DFT results

r2SCAN predicts that CsLi₂(OH)₃ [No. 11] has a bulk over shear modulus of 1.76, a longitudinal sound speed of 3.87 km/s, a transverse sound speed of 2.20 km/s, a mean sound speed of 2.45 km/s, a Debye temperature of 324 K and a minimum lattice thermal conductivity of 0.91 W/(m K).